Computed values

- Mg2Ir2P in P4/mbm: PET-OMat-S (machine-learned potential) (remark: doubtful: the cell is unstable against strain in DFT) single-crystal elastic constant C11 168.5 GPa, single-crystal elastic constant C12 230.9 GPa, single-crystal elastic constant C13 69.03 GPa, single-crystal elastic constant C33 169.0 GPa, single-crystal elastic constant C44 32.59 GPa
- NaIrS2 in P3m1: PET-OMat-S (machine-learned potential) (remark: doubtful: the cell is unstable against strain in DFT) single-crystal elastic constant C11 148.9 GPa, single-crystal elastic constant C12 52.46 GPa, single-crystal elastic constant C13 40.66 GPa, single-crystal elastic constant C33 93.86 GPa, single-crystal elastic constant C44 -10.12 GPa
- BaGeF4 in P4/mmm: PBEsol (remark: doubtful: the cell is unstable against strain in DFT) single-crystal elastic constant C11 109.3 GPa, single-crystal elastic constant C12 57.57 GPa, single-crystal elastic constant C13 54.40 GPa, single-crystal elastic constant C33 135.2 GPa, single-crystal elastic constant C44 -10.91 GPa, shear modulus (VRH average) 16.00 GPa
- PbZn3O4 in P-4m2: PBEsol (remark: doubtful: the cell is unstable against strain in DFT) single-crystal elastic constant C11 182.9 GPa, single-crystal elastic constant C12 73.63 GPa, single-crystal elastic constant C13 110.2 GPa, single-crystal elastic constant C33 134.5 GPa, single-crystal elastic constant C44 -316.1 GPa